{"formula": "FeIr4Al3", "sg": "P4/mmm", "xc": "HSE06", "theoretical E_gap [eV]": 0.00}
{"formula": "Bi2S2Te", "sg": "I4/mmm", "xc": "WC", "remark": "doubtful: it includes the strain energy of another functional's geometry", "formation energy per atom [eV/atom]": -0.22}
{"formula": "Hg6S2SeTe3", "sg": "P3m1", "xc": "r2SCAN", "V/N [Å^3/atom]": 31.3}
{"formula": "GaAl5B2N8", "sg": "P3m1", "xc": "HSE06", "theoretical Eg^dir [eV]": 4.815}
{"formula": "InAl3PAs3", "sg": "P3m1", "xc": "PBEsol", "theoretical E_gap [eV]": 1.01}
{"formula": "Ti4CrCN4", "sg": "I4mm", "xc": "PBEsol", "formation energy per atom [eV/atom]": -1.48}
{"formula": "HfTa2Si2", "sg": "P4/mbm", "xc": "r2SCAN", "formation energy per atom [eV/atom]": -0.69}
{"formula": "Fe3As2O8", "sg": "P-1", "xc": "HSE06", "theoretical E_gap [eV]": 2.36}
{"formula": "Ti3Br2Cl4", "sg": "P3m1", "xc": "BEEF-vdW", "V/N [Å^3/atom]": 22.2}
{"formula": "Hf2VS2Se4", "sg": "P-3m1", "case": "uniaxially strained by -1.6% along [0001]", "xc": "r2SCAN+rVV10", "net magnetization [μ_B/atom]": 0.12}
{"formula": "C10H2F4O2S", "sg": "P-1", "xc": "r2SCAN+D3(BJ)", "frequency of the lowest Γ-point optical mode (negative values denote imaginary frequencies) [cm-1]": 45.18}
{"formula": "CsNiIrCl6", "sg": "P312", "xc": "SevenNet-l3i5+D3(BJ) (machine-learned potential)", "bulk modulus K [GPa]": 24}
{"formula": "Cd2Zn4SSe5", "sg": "Cm", "xc": "PBEsol", "formation energy per atom [eV/atom]": -0.64}
{"formula": "TaNb", "sg": "I41/amd", "xc": "r2SCAN+SOC", "V/N [Å^3/atom]": 18.0}
{"formula": "Ti2CoPd2Si4", "sg": "P-3m1", "case": "+1.6% strain along [11-20], no Poisson relaxation", "xc": "PBEsol+DMFT", "theoretical E_gap [eV]": 0.00}
{"formula": "Pt8Sn", "sg": "I4/mmm", "xc": "LDA", "remark": "doubtful: it includes the strain energy of another functional's geometry", "formation energy per atom [eV/atom]": -0.14}
{"formula": "UCuGa", "sg": "P-62m", "xc": "GAM", "remark": "doubtful: it relaxed to a cell whose proportions differ from the given one's by over 8%", "formation energy per atom [eV/atom]": -0.33}
{"formula": "W3Au", "sg": "Pm-3n", "case": "+1.6% uniaxial strain along [111]", "xc": "rev-vdW-DF2", "remark": "doubtful", "mean density of states in a window of roughly ±0.2 eV centred on EF [states/eV per atom]": 0.635}
{"formula": "Cr6CoNi", "sg": "P-6m2", "xc": "PBEsol", "calculated density [g/cm³]": 8.086, "average nearest-neighbour interatomic distance [Å]": 2.456, "lattice constant a [Å]": 2.462, "unit cell dimension c [Å]": 16.81, "mean Cr-site bond distance (CN = 12) [Å]": 2.511}
{"formula": "K3BrI2", "sg": "Imm2", "xc": "PBEsol", "remark": "without LO-TO splitting", "highest phonon wavenumber at q = 0 (without LO–TO splitting) [cm-1]": 121}
{"formula": "MgFe2B2", "sg": "I4/mmm", "xc": "HSE06", "remark": "not the ground state; doubtful", "formation energy per atom [eV/atom]": 0.10}
{"formula": "K2PbBr4", "sg": "C2/m", "xc": "rev-vdW-DF2", "theoretical E_gap [eV]": 2.81}
{"formula": "Hf2CrZn", "sg": "P4/mmm", "xc": "PBEsol", "V/N [Å^3/atom]": 16.7}
{"formula": "Zr3PdSi3", "sg": "C2/m", "case": "+3% (001) biaxial strain", "xc": "r2SCAN", "d_max from Pd to its first coordination shell [Å]": 2.514, "strain perpendicular to the (001) plane [%]": -2.107}
{"formula": "LiGaSnSe4", "sg": "Aem2", "xc": "r2SCAN", "energy difference ΔE with respect to the I-4 ordered configuration [meV atom⁻¹]": 47.85}
{"formula": "Sr3Al2O6", "sg": "I4/mmm", "case": "+2.4% equibiaxial strain in (100), other strain components zero", "xc": "SevenNet-0 (machine-learned potential)", "total energy per atom referenced to zero strain [meV atom⁻¹]": 11.74, "avg. in-plane stress (+ = tension) [GPa]": 5.624}
{"formula": "C10H10F6IN2P", "sg": "C2/m", "xc": "r2SCAN+D3(BJ)", "formation energy per atom [eV/atom]": -0.74}
{"formula": "Cd2Zn4S2TeSe3", "sg": "Cm", "case": "uniaxially strained by -1% along [001]", "xc": "HSE06", "d_max from Se to its first coordination shell [Å]": 2.683, "average strain perpendicular to the loading direction [%]": 0.306}
{"formula": "K2UF6", "sg": "P-62m", "xc": "BEEF-vdW", "highest spin magnetic moment among all atomic sites [μ_B]": 1.975}
{"formula": "SrBiFeZrO6", "sg": "R3", "xc": "PBEsol", "remark": "not the ground state; doubtful", "hole conductivity effective mass (directional harmonic mean) [m₀]": 1.817}
{"formula": "Cu3AlTe4", "sg": "I-42m", "case": "+1% uniaxial strain along [001]", "xc": "PBEsol", "V/N [Å^3/atom]": 25.6}
{"formula": "Ca2CoNi3", "sg": "C2/m", "xc": "HSE06", "net magnetization [μ_B/atom]": 0.09}